Simulation summary

When an In atom (bonded to 5 O at 2.06 to 2.27 Å) (the higher in coupling of 2 such) in amorphous InGaZnO4 of low density (5.24 g/cm³) (defect-free, quenched sample 5) is calculated with r²SCAN with semicore states (remark: such values missed their lab check, which had only other elements; a learned potential made the glass), the ¹¹⁵In quadrupolar coupling constant C_Q is 319 MHz.
When interstitial F in amorphous In-Zn oxide (In:Zn = 1:2) (mean over sites, Fermi level at the conduction band minimum, against ½F2) is calculated with HSE06 (relaxed in HSE06) (remark: a learned potential made the glass; not checked against measurements), the E_f (q = -1) is -2.92 eV.
We ran r²SCAN+rVV10 on an adatom of Au on the Se face on free-standing monolayer MoSSe (Janus 2H) (remark: not checked against measurements) and found that its E_form (neutral, fcc Au reference) is 2.82 eV.
We ran r²SCAN+rVV10 on the band of the Si-C stretch of CH3 bonded to Si (mixed with the motion of the slab's own bonds; one mode per cell) at the reacting site after the step O-H* + SiMe3Cl → O-SiMe3* + HCl on a-SiO2 terminated by OH at an areal density of 4.1 nm⁻² (1.5 nm² supercell) (remark: one small patch, and a learned potential made the glass; the product may have lower forms) and found that its mean length of the bonds involved in the stretch is 1.854 Å and its Cartesian IFC between the bonded atoms in the bond direction is 15.8 eV/Å².
When a Cl atom (in Cl3W; bonded to W) of reacted WCl5 (split into Cl3W (on Ru) and 2 × Cl (on Ru)) on bare Ru(0001) (coverage 0.99 per nm²) is calculated with RPBE ΔSCF on r²SCAN+rVV10 geometries (remark: not checked against measurements; other products may be lower), the Cl 2p3/2 core-electron binding energy shift (ΔCEBE) relative to Cl bound to H in an isolated HCl molecule once the adsorbate-free substrate's work function is added is -4.64 eV.
When the gas-phase reaction Zn(NMe2)2 + H2S → Zn(NMe2)(SH) + HNMe2 is calculated with transition-state theory on ωB97M(2)//PBE0-D3(BJ) (remark: not checked against measurements; the reactants first form a complex; the barrier from the reactants' complex may be much higher), the base-10 logarithm of the per-molecule reaction rate in s⁻¹ at 200 °C and p(co-reactant) = 100 Pa is 3.8, the base-10 logarithm of the per-molecule reaction rate in s⁻¹ at 300 °C and p(co-reactant) = 100 Pa is 3.6 and the base-10 logarithm of the per-molecule reaction rate in s⁻¹ at 400 °C and p(co-reactant) = 100 Pa is 3.5.
We ran r²SCAN+rVV10 on wurtzite AlN with 33.3% Sc on the cation sublattice ((0001) film, εxx = εyy = -3%, single SQS cell (Al32Sc16N48), single ferroelectric domain) (remark: not checked against measurements) and found that its d33,f (clamped film, out-of-plane) is 5.08 pm/V.
When D024 Pd3Hf (geometry optimized at the r²SCAN level) is calculated with HSE06, the vF (Fermi-surface average) is 7.31 ×10⁵ m/s.